rhodium thermal ALD on Rh(111), metal precursor dicarbonyl(cyclopentadienyl)rhodium(I), co-reactant N2H4, doses: 10 Pa for 2 s then 100 Pa for 10 s, with 5 s purges
functional: a mean-field microkinetic model on r2SCAN+rVV10//rev-vdW-DF2 (worse than guessing on published processes)
remark: this model missed its lab check; the model has no sink for the precursor's carbon, so any that stays limits growth; the slab's lower magnetic state isn't used; near this end, the cycles swing, perhaps falsely, and their mean is taken
T_min of the ALD window (scan range 50–400 °C): 400 °C

the reaction Al(CH3)2* + TaBr5* → Al(CH3)2Br* + TaBr4* on Al-terminated Al3Ta(110)
functional: rev-vdW-DF2
remark: this method puts whole depositions too far uphill
reaction energy with each species adsorbed separately: -1.55 eV

reaction AlCpCl* → Al(Cp)* + Cl* on Al-terminated θ-CuAl2(001)
functional: rev-vdW-DF2
remark: this method puts whole depositions too far uphill
reaction energy with each species adsorbed separately: 0.16 eV

monoclinic zirconium dioxide, interstitial H adjacent to an O interstitial, charge -1, C1 symmetry, local vibrational mode: the 3rd highest of 3, a bend or wag of H across its bond to O
functional: PBEsol at r2SCAN's lattice
remark: may lie within the host's longitudinal optical band
harmonic wavenumber ν̃: 825 1/cm